Pmmn Cu3Al(021) on P63/m Si3N4(10-10) by r2SCAN+rVV10 → minimum atom–atom distance between film and substrate 1.90 Å, dipole-induced potential shift at the interface -0.58 eV
Nb4AlC3(0001) (P63/mmc) grown on MoS2(0001) (R3m) by r2SCAN+rVV10 → minimum atom–atom distance between film and substrate 2.55 Å, dipole-induced potential shift at the interface -0.27 eV
C(100) (Fd-3m) grown on Si3Ge(110) (P-4m2) [diamond structure (100)] by r2SCAN+rVV10 → minimum atom–atom distance between film and substrate 1.85 Å
P-62m Pt2Ge(10-10) on P21/c CaTiSiO5(100) by r2SCAN+rVV10 → minimum atom–atom distance between film and substrate 1.90 Å, dipole-induced potential shift at the interface 0.70 eV
FePt(101) (P4/mmm) grown on MoS2(0001) (P63/mmc) by r2SCAN+rVV10 → minimum atom–atom distance between film and substrate 2.36 Å, dipole-induced potential shift at the interface 0.08 eV
Pm-3m FeCo(110) on I23 Bi12SiO20(110) by r2SCAN+rVV10 → minimum atom–atom distance between film and substrate 1.87 Å, dipole-induced potential shift at the interface 0.64 eV
CuAl2(101) (I4/mcm) grown on Ca2Ge(100) (Pnma) by r2SCAN+rVV10 → minimum atom–atom distance between film and substrate 2.46 Å, dipole-induced potential shift at the interface 2.77 eV
Ni3P(100) (I-4) grown on PtGeSe(010) (Pca21) by r2SCAN+rVV10 → minimum atom–atom distance between film and substrate 2.19 Å, dipole-induced potential shift at the interface -0.37 eV
VTc(100) (Pm-3m) grown on CaHCl(001) (P4/nmm) by r2SCAN+rVV10 → minimum atom–atom distance between film and substrate 2.49 Å, dipole-induced potential shift at the interface 0.59 eV
TaSi2(10-10) (P6422) grown on AlInP2(112) (P-4m2) [zincblende (110)] by r2SCAN+rVV10 → minimum atom–atom distance between film and substrate 2.31 Å, dipole-induced potential shift at the interface -1.02 eV
LaS(100) (Fm-3m) grown on CdO(100) (Fm-3m) by r2SCAN+rVV10 → minimum atom–atom distance between film and substrate 2.16 Å, dipole-induced potential shift at the interface -1.67 eV
Zn(0001) (P63/mmc) grown on CuCrO2(11-20) (R-3m) by r2SCAN+rVV10 → minimum atom–atom distance between film and substrate 2.04 Å, dipole-induced potential shift at the interface 0.16 eV
ZrN(100) (Fm-3m) grown on In2O3(100) (Ia-3) by r2SCAN+rVV10 → minimum atom–atom distance between film and substrate 1.88 Å
Cu(111) (Fm-3m) grown on Cu2CdSiTe4(001) (I-42m) by r2SCAN+rVV10 → minimum atom–atom distance between film and substrate 2.36 Å, dipole-induced potential shift at the interface 0.88 eV
ZrTe3(001) (P21/m) grown on CaIn2P2(10-10) (P63/mmc) by r2SCAN+rVV10 → minimum atom–atom distance between film and substrate 2.93 Å, dipole-induced potential shift at the interface 1.22 eV
Pm-3m VIr3(110) on Pnma Ca3SiO(001) by r2SCAN+rVV10 → minimum atom–atom distance between film and substrate 2.33 Å, dipole-induced potential shift at the interface 2.75 eV